DFT results

When one Au atom on a free-standing 1H-MoTe2 sheet with an isolated Mo vacancy (relaxed adsorption geometry) is calculated with r2SCAN+rVV10, the net Bader charge of Au is -0.25 e, the Hirshfeld moment on Au is 0.03 μB, the N↑ − N↓ is 3 μB and the d_min(Au–Te) is 2.58 Å. We ran r²SCAN on vacancy-mediated migration of Au in NiAl (nickel monoaluminide) (Pm-3m) (substitutional on the Ni site, paired with V_Ni) and found that its Bader charge of Au in the lowest-energy configuration is -2.70 e, its local magnetic moment on Au in the most stable configuration is 0.0 μB, its ΔV_rel (ground state) is 6.1 Å3, its shortest Au-Al distance in the lowest-energy state is 2.57 Å and its shortest Au-Ni distance in the lowest-energy state is 2.85 Å. We ran r²SCAN on an extra Au atom in amorphous W4N (relaxed from the largest voids, mean over sites) (remark: a learned potential made the glass) and found that its net Bader charge on Au at the saddle point of the lowest-barrier jump is -1.00 e, its atomic volume of Au from Bader analysis, saddle point of the easiest hop is 19.4 Å3, its Au magnetic moment at the saddle point of the easiest hop is 0.0 μB and its NN distance of Au (saddle point, lowest-barrier hop) is 2.54 Å. We ran rev-vdW-DF2 on Au single atom on pristine 1H-phase TaS2 monolayer, free-standing (relaxed adsorption geometry) and found that its net Bader charge of Au is 0.22 e, its Hirshfeld moment on Au is 0.00 μB, its N↑ − N↓ is 0 μB, its d_min(Au–S) is 2.49 Å and its d_min(Au–Ta) is 2.94 Å. We ran r2SCAN+rVV10 on single Au atom on freestanding 1H-WSe2 monolayer with two adjacent Se column vacancies (four Se atoms missing) (relaxed adsorption geometry) and found that its net Bader charge of Au is -0.30 e, its Hirshfeld moment on Au is 0.03 μB, its N↑ − N↓ is 1 μB and its d_min(Au–W) is 2.70 Å. We ran r²SCAN on decohesion at a (111) layer of gold atoms substituting for aluminum in Al (aluminum) (Fm-3m) (Au coverage 3.63 atoms nm⁻² or 1 per 4 primitive 1×1 cells, no net cell charge, cleavage through a 2.30 Å interlayer gap, Au on the relaxed free surface after separation) and found that its Au Bader charge is -1.95 e, its d_min(Au-Al) is 2.777 Å and its vertical position of Au with respect to the outermost host atom (positive outward) is -0.10 Å. We ran r²SCAN on Au replacing N in TiN (Fm-3m, no. 225) and found that its Au Bader charge is -1.00 e, its local magnetic moment on Au is 0.0 μB, its trace of the relaxation volume tensor is 17.3 Å3, its d_min(Au-Ti) is 2.40 Å and its d_min(Au-N) is 3.01 Å. We ran r²SCAN on an additional gold atom in the amorphous W2C matrix (relaxed from the largest voids, site-averaged) (remark: a learned potential made the glass) and found that its net atomic charge of Au at its resting site from Bader analysis is -0.78 e, its Au Bader volume at the local minimum is 17.4 Å3, its magnetic moment of Au at its equilibrium site is 0.0 μB and its equilibrium distance between Au and the closest atom is 2.33 Å. We ran r2SCAN+rVV10 on one Au atom on unsupported 1H-MoS2 monolayer at 2% biaxial tensile strain with a closest pair of S vacancies split between the two faces (relaxed adsorption geometry) and found that its net Bader charge of Au is -0.22 e, its Hirshfeld moment on Au is 0.03 μB, its N↑ − N↓ is 1 μB and its d_min(Au–Mo) is 2.71 Å. We ran r²SCAN on Au at an Zr site in a-Ni50Zr50 (site average) (remark: a learned potential made the glass) and found that its net Bader charge of Au is -1.21 e, its atomic volume of Au from Bader analysis is 22.9 Å3, its Au magnetic moment is 0.0 μB and its distance from Au to its nearest neighbor is 2.63 Å. We ran r²SCAN on Au at an Ta site in a-Ta4N5 (site average) (remark: a learned potential made the glass) and found that its net Bader charge of Au is -0.22 e, its atomic volume of Au from Bader analysis is 20.7 Å3, its Au magnetic moment is 0.0 μB and its distance from Au to its nearest neighbor is 2.13 Å. When single Au adatom on a free-standing pristine hexagonal SiO2 bilayer (relaxed adsorption geometry) is calculated with r2SCAN+rVV10, the net Bader charge of Au is 0.01 e, the Hirshfeld moment on Au is 0.86 μB, the N↑ − N↓ is 1 μB, the d_min(Au–O) is 3.21 Å and the d_min(Au–Si) is 3.86 Å. When one Au atom on unsupported monolayer h-BN with a hole formed by removing one N and its three neighbours, its 6 rim atoms each bonded to one H (relaxed adsorption geometry) is calculated with r2SCAN+rVV10, the net Bader charge of Au is -0.13 e, the Hirshfeld moment on Au is 0.75 μB, the N↑ − N↓ is 1 μB, the d_min(Au–H) is 2.27 Å, the d_min(Au–N) is 2.42 Å and the d_min(Au–B) is 2.62 Å. When Au at an W site in a-W2N (site average) is calculated with r²SCAN (remark: a learned potential made the glass), the net Bader charge of Au is -0.99 e, the atomic volume of Au from Bader analysis is 19.0 Å3, the Au magnetic moment is 0.0 μB and the distance from Au to its nearest neighbor is 2.57 Å. When one Au atom on a free-standing octahedral (1T) TiS2 monolayer missing one S atom from its upper face (landing site for approach from below) is calculated with r2SCAN+rVV10, the net Bader charge of Au is 0.27 e, the Hirshfeld moment on Au is 0.01 μB, the N↑ − N↓ is 3 μB, the d_min(Au–S) is 2.35 Å and the d_min(Au–Ti) is 2.79 Å. When the point defect Au_Si in beta-silicon nitride (charge -1, atom: Au with 4 N at 1.97 to 2.22 Å, part of the defect) is calculated with r²SCAN (remark: the ground state's spin is unsure), the QTAIM atomic charge of Au in the ground state is 0.77 e. We ran r2SCAN+rVV10 on Au adatom on free-standing DV-graphene with 4 rim C atoms exchanged for N (relaxed adsorption geometry) and found that its net Bader charge of Au is 1.07 e, its Hirshfeld moment on Au is 0.00 μB, its N↑ − N↓ is 0 μB and its d_min(Au–N) is 1.96 Å. We ran r²SCAN on decohesion at a (111) layer of gold atoms substituting for copper in Cu (copper) (Fm-3m) (Γ_Au = 4.52 nm⁻² (1 per 4 primitive 2D cells), cell charge q = 0, cleavage between atomic planes spaced by 2.06 Å, pre-cleavage state with Au in the host) and found that its Au Bader charge is -0.58 e, its d_min(Au-Cu) is 2.527 Å and its expansion perpendicular to the sheet is 0.19 Å. We ran r²SCAN on the point defect Au_Ta in Ta2N (ditantalum nitride) (P-31m) and found that its Au Bader charge is -0.75 e, its local magnetic moment on Au is 0.0 μB, its trace of the relaxation volume tensor is 3.9 Å3, its d_min(Au-N) is 2.41 Å and its d_min(Au-Ta) is 2.71 Å. When Au_i diffusion in TiC (titanium monocarbide) (Fm-3m) is calculated with r²SCAN, the Bader charge of Au in the lowest-energy configuration is -0.70 e, the local magnetic moment on Au in the most stable configuration is 0.0 μB, the ΔV_rel (ground state) is 24.8 Å3, the shortest Au-C distance in the lowest-energy state is 2.19 Å and the shortest Au-Ti distance in the lowest-energy state is 2.42 Å. When the point defect Au_Al in sapphire (aluminium oxide) (charge +2, atom: Au with 6 O at 1.98 to 2.00 Å, part of the defect) is calculated with r²SCAN, the QTAIM atomic charge of Au in the ground state is 1.59 e. When the point defect Au_Mo in Mo2N (dimolybdenum nitride) (I41/amd) is calculated with r²SCAN, the Au Bader charge is -0.42 e, the local magnetic moment on Au is 0.0 μB, the trace of the relaxation volume tensor is 6.3 Å3, the d_min(Au-N) is 2.37 Å and the d_min(Au-Mo) is 2.68 Å. We ran r²SCAN on Au solute atom at an Rh lattice site, coherent TB on (111), in Rh (metallic rhodium) (Fm-3m) and found that its Bader charge on Au at the site closest to the fault plane is -0.28 e, its nearest-neighbor distance of Au on the site nearest the fault plane is 2.727 Å, its Q_Bader(Au), far from the fault is -0.27 e, its shortest bond length of Au in the bulk-like region away from the fault is 2.727 Å and its V_rel (far from the fault) is 3.6 Å3. When the point defect Au_Si in WSi2 (tungsten disilicide) (I4/mmm) is calculated with r²SCAN, the Au Bader charge is -1.00 e, the local magnetic moment on Au is 0.0 μB, the trace of the relaxation volume tensor is 7.7 Å3, the d_min(Au-Si) is 2.57 Å and the d_min(Au-W) is 2.69 Å. When the point defect Au_Ta in TaC (tantalum monocarbide) (Fm-3m) is calculated with r²SCAN, the Au Bader charge is 0.26 e, the local magnetic moment on Au is 0.0 μB, the trace of the relaxation volume tensor is 4.7 Å3 and the d_min(Au-C) is 2.21 Å. We ran r2SCAN+rVV10 on one Au atom on free-standing monolayer 1H-MoSe2 with O in place of one Se of the upper face (where it lands from below) and found that its net Bader charge of Au is -0.06 e, its Hirshfeld moment on Au is 0.53 μB, its N↑ − N↓ is 1 μB and its d_min(Au–Se) is 2.77 Å. We ran r²SCAN on vacancy-mediated migration of Au in HfN (hafnium mononitride) (Fm-3m) (substitutional on the N site, paired with V_N) and found that its Bader charge of Au in the lowest-energy configuration is -1.74 e, its local magnetic moment on Au in the most stable configuration is 0.0 μB, its ΔV_rel (ground state) is 18.0 Å3, its shortest Au-Hf distance in the lowest-energy state is 2.50 Å and its shortest Au-N distance in the lowest-energy state is 3.22 Å. When the point defect Au_Si in TiSi2 (titanium disilicide) (Fddd) is calculated with r²SCAN, the Au Bader charge is -1.14 e, the local magnetic moment on Au is 0.0 μB, the trace of the relaxation volume tensor is 8.6 Å3, the d_min(Au-Si) is 2.58 Å and the d_min(Au-Ti) is 2.66 Å.